First-principles data

r2SCAN predicts that KCu8Se8 (space group Cmmm) (wavelength: 633, thickness: 10) has a ΔR between polarizations at 633 nm of 50 points. r2SCAN gives tetragonal rubidium fluoride (RbF2) (space group I4/mmm) a magnetic moment per atom of 0.00 Bohr magnetons per atom. r2SCAN gives hexagonal Li-Ba-Cu compound Li6BaCu3 (space group P6/mmm) a calculated energy gap of 0.00 eV. phonons alone in r2SCAN, at 300 K predicts that YNiGa4 (space group Cmcm) has an electron mean free path λ at room temperature (r2SCAN) of 8.0 nm. HSE06 predicts that Bi2UO6 (space group P-3m1) has a calculated energy gap of 2.65 eV. HSE06 predicts that brucite-type zinc(II) hydroxide has a calculated energy gap of 4.49 eV. r2SCAN predicts that HoPd4Ge3 (space group P4/mmm) (remark: 4f moments left out) has a magnetic moment per atom of 0.00 Bohr magnetons per atom. r2SCAN gives rhombohedral Sr6Si2NH (space group R3) (remark: the magnetic order is undecided) a maximum local magnetic moment of 0.16 μB, a saturation magnetisation μ_0M_s of 0.00 T, an absolute value of the spin polarization at EF of 94 % and a min(E_non-FM) − EFM of 2 meV per magnetic atom. r2SCAN gives LiYCu2O4 (space group P4/mmm) a magnetic moment per atom of 0.00 Bohr magnetons per atom. rev-vdW-DF2 predicts that trigonal Cd(OCN)2 (space group P-3m1) has a magnetic moment per atom of 0.00 Bohr magnetons per atom. HSE06 gives orthorhombic Li2CdSiO4 (space group Pmn21) a calculated lowest direct bandgap of 4.91 eV. HSE06 gives orthorhombic hafnium titanate (HfTiO4) (space group Pnc2) a calculated energy gap of 4.87 eV. When HfTiO4 (orthorhombic, Pbcn) is measured, the optical gap is 3.42 eV (film, as deposited, indirect allowed transition, XPS Hf:Ti 0.48:0.52, optical absorption).